Calculated properties

gaseous SiCl3(OtBu), name: (tert-butoxy)trichlorosilane
functional: binary-encounter-Bethe (BEB) theory on Hartree-Fock orbitals with an ωB97M-V threshold
remark: not checked against measurements
electron-impact total ionization cross section (TICS) at 12 eV: 0.123 Å²
electron-impact total ionization cross section (TICS) at 15 eV: 1.53 Å²
electron-impact total ionization cross section (TICS) at 20 eV: 6.47 Å²
electron-impact total ionization cross section (TICS) at 30 eV: 14.0 Å²
electron-impact total ionization cross section (TICS) at 50 eV: 20.7 Å²
electron-impact total ionization cross section (TICS) at 70 eV: 22.3 Å²

gaseous SiO(OH)2, name: dihydroxooxosilicon
functional: binary-encounter-Bethe (BEB) theory on Hartree-Fock orbitals with an ωB97M-V threshold
remark: not checked against measurements
electron-impact total ionization cross section (TICS) at 12 eV: 0.148 Å²
electron-impact total ionization cross section (TICS) at 15 eV: 0.634 Å²
electron-impact total ionization cross section (TICS) at 20 eV: 1.88 Å²
electron-impact total ionization cross section (TICS) at 30 eV: 4.18 Å²
electron-impact total ionization cross section (TICS) at 50 eV: 6.42 Å²
electron-impact total ionization cross section (TICS) at 70 eV: 7.20 Å²

gaseous c-C3H6, name: cyclopropane
functional: binary-encounter-Bethe (BEB) theory on Hartree-Fock orbitals with an ωB97M-V threshold
remark: not checked against measurements
electron-impact total ionization cross section (TICS) at 12 eV: 0.243 Å²
electron-impact total ionization cross section (TICS) at 15 eV: 1.02 Å²
electron-impact total ionization cross section (TICS) at 20 eV: 2.63 Å²
electron-impact total ionization cross section (TICS) at 30 eV: 5.21 Å²
electron-impact total ionization cross section (TICS) at 50 eV: 7.38 Å²
electron-impact total ionization cross section (TICS) at 70 eV: 7.84 Å²

gaseous SiHCl2I, name: dichloroiodosilane
functional: binary-encounter-Bethe (BEB) theory on Hartree-Fock orbitals with an ωB97M-V threshold
remark: not checked against measurements
electron-impact total ionization cross section (TICS) at 12 eV: 0.785 Å²
electron-impact total ionization cross section (TICS) at 15 eV: 2.61 Å²
electron-impact total ionization cross section (TICS) at 20 eV: 6.21 Å²
electron-impact total ionization cross section (TICS) at 30 eV: 10.7 Å²
electron-impact total ionization cross section (TICS) at 50 eV: 13.9 Å²
electron-impact total ionization cross section (TICS) at 70 eV: 14.1 Å²

gaseous SnF2, name: tin difluoride
functional: binary-encounter-Bethe (BEB) theory on Hartree-Fock orbitals with an ωB97M-V threshold
remark: not checked against measurements
electron-impact total ionization cross section (TICS) at 12 eV: 0.0758 Å²
electron-impact total ionization cross section (TICS) at 15 eV: 0.402 Å²
electron-impact total ionization cross section (TICS) at 20 eV: 1.30 Å²
electron-impact total ionization cross section (TICS) at 30 eV: 2.96 Å²
electron-impact total ionization cross section (TICS) at 50 eV: 4.49 Å²
electron-impact total ionization cross section (TICS) at 70 eV: 5.02 Å²

gaseous NH2OH, name: hydroxylamine
functional: binary-encounter-Bethe (BEB) theory on Hartree-Fock orbitals with an ωB97M-V threshold
remark: not checked against measurements
electron-impact total ionization cross section (TICS) at 12 eV: 0.115 Å²
electron-impact total ionization cross section (TICS) at 15 eV: 0.454 Å²
electron-impact total ionization cross section (TICS) at 20 eV: 1.17 Å²
electron-impact total ionization cross section (TICS) at 30 eV: 2.55 Å²
electron-impact total ionization cross section (TICS) at 50 eV: 3.91 Å²
electron-impact total ionization cross section (TICS) at 70 eV: 4.37 Å²

gaseous SiBr4, name: silicon tetrabromide
functional: binary-encounter-Bethe (BEB) theory on Hartree-Fock orbitals with an ωB97M-V threshold
remark: not checked against measurements
electron-impact total ionization cross section (TICS) at 12 eV: 0.526 Å²
electron-impact total ionization cross section (TICS) at 15 eV: 3.10 Å²
electron-impact total ionization cross section (TICS) at 20 eV: 7.87 Å²
electron-impact total ionization cross section (TICS) at 30 eV: 13.5 Å²
electron-impact total ionization cross section (TICS) at 50 eV: 17.5 Å²
electron-impact total ionization cross section (TICS) at 70 eV: 17.8 Å²

gaseous SnCl4(NCMe), name: (acetonitrile)tetrachlorotin
functional: binary-encounter-Bethe (BEB) theory on Hartree-Fock orbitals with an ωB97M-V threshold
remark: not checked against measurements
electron-impact total ionization cross section (TICS) at 12 eV: 0.258 Å²
electron-impact total ionization cross section (TICS) at 15 eV: 2.46 Å²
electron-impact total ionization cross section (TICS) at 20 eV: 7.49 Å²
electron-impact total ionization cross section (TICS) at 30 eV: 14.5 Å²
electron-impact total ionization cross section (TICS) at 50 eV: 20.2 Å²
electron-impact total ionization cross section (TICS) at 70 eV: 21.3 Å²